With r2SCAN meta-GGA, we obtain for a nanosheet of SnS2 (tin sulfide) (+3% in-plane biaxial strain) an ionization potential of 7.3 eV.
With GGA-PBE, we obtain for a nanosheet of GaSbS3 an ionization potential of 5.9 eV.
Calculations on a nanosheet of Zr2S3Se with HSE06 hybrid DFT yield an ionization potential of 7.3 eV.
Calculations on a nanosheet of Sc2Se2Te with HSEsol yield an ionization potential of 6.2 eV.
With r2SCAN meta-GGA, we obtain for a nanosheet of MoSSe (remark: doubtful) an ionization potential of 5.7 eV.
Calculations on a nanosheet of GaAlTe2 (gallium aluminum telluride) (-0.8% in-plane biaxial strain) with GGA-PBEsol (remark: doubtful) yield an ionization potential of 5.4 eV.
Calculations on a nanosheet of WMoSe4 (tungsten molybdenum selenide) (+0.75% in-plane uniaxial strain perpendicular to the shortest lattice vector) with GGA-PBEsol yield an ionization potential of 5.3 eV.
Calculations on a nanosheet of CrBr3 (chromium bromide) with GGA-PBEsol yield an ionization potential of 6.1 eV.
With GGA-PBEsol, we obtain for a nanosheet of HfSn3S8 (hafnium tin sulfide) an ionization potential of 6.7 eV.
With HSEsol, we obtain for a sheet of GeSe (-3% biaxial strain in its plane) (remark: doubtful: the k-points may have missed a band edge, or a crossing of bands) an ionization potential of 4.0 eV.
Calculations on a nanosheet of NiBr2 (nickel bromide) with GGA-PBE yield an ionization potential of 6.0 eV.
With r2SCAN meta-GGA, we obtain for a nanosheet of WMoSe3Te (remark: doubtful) an ionization potential of 5.5 eV.
With LAK, we obtain for a nanosheet of In5SbSe9 (remark: doubtful) an ionization potential of 5.7 eV.
With GGA-PBEsol, we obtain for a nanosheet of As4SSe5 an ionization potential of 5.3 eV.
Calculations on a nanosheet of Sb2S3 with DFT-LDA yield an ionization potential of 6.0 eV.
Calculations on a nanosheet of SiPS3 with optB86b-vdW yield an ionization potential of 5.6 eV.
With revPBE, we obtain for a nanosheet of Ga2SeS (-1% in-plane biaxial strain) (remark: doubtful) an ionization potential of 6.2 eV.
With r2SCAN meta-GGA, we obtain for a nanosheet of Pt2SSe3 (+2.4% in-plane biaxial strain) (remark: doubtful) an ionization potential of 6.2 eV.
Calculations on a nanosheet of Sb2Se2Te (+0.8% in-plane biaxial strain) with DFT-LDA (remark: doubtful) yield an ionization potential of 5.6 eV.
Calculations on a nanosheet of HfZrSn2S8 (hafnium zirconium tin sulfide) with GGA-PBEsol yield an ionization potential of 6.5 eV.
Calculations on a nanosheet of Hf2PtS5Se with SCAN (remark: doubtful) yield an ionization potential of 6.3 eV.
With r2SCAN meta-GGA, we obtain for a nanosheet of Sc2SSe2 an ionization potential of 6.8 eV.
Calculations on a nanosheet of CdBiSbTe4 (cell parameters taken from MnBiSbTe4) with DFT-LDA yield an ionization potential of 5.0 eV.
With optB88-vdW, we obtain for a sheet of GeS (on the lattice of GeSe) an ionization potential of 5.5 eV.